Q: What does HSE give for perovskite SnCdO₃?
A: The enthalpy of formation is -1.44 eV per atom.

Q: What does DFT-LDA give for PbZn3S2Se2 (Pm) (remark: doubtful: it includes the strain energy of another functional's geometry)?
A: The enthalpy of formation is -0.58 eV per atom.

Q: What does r²SCAN give for AlNi₅ (Cmmm, No. 65)?
A: The enthalpy of formation is -0.27 eV per atom.

Task: estimate the r²SCAN result for Sr₅BaSO₃Te₂ (Cm, No. 8).
Answer: enthalpy of formation -2.41 eV per atom